Computed values

formula & space group & case & method & remark & p-orbital spin population in the atom's PAW sphere [electrons] \\
\hline
alpha-Al$_{2}$O$_{3}$ & No. 167 & gallium-for-aluminum substitution paired with the aluminum vacancy (Ga$_{\mathrm{Al}}$–V$_{\mathrm{Al}}$), charge -1, spin 1, about C1 symmetry, nucleus: O with 4 Al at 1.86 to 2.04 Å, 9.21 Å from the atom with the most spin & HSE06 & - & 0.099 \\
m-ZrO$_{2}$ & - & silicon-for-zirconium substitution paired with an yttrium-for-zirconium substitution (Si$_{\mathrm{Zr}}$–Y$_{\mathrm{Zr}}$), charge 0, spin 1/2, about C1 symmetry, nucleus: O with 3 Zr at 2.10 to 2.22 Å and 1 O at 2.18 Å, 2.18 Å from the atom with the most spin & HSE06 & a lower, rearranged state exists & 0.303 \\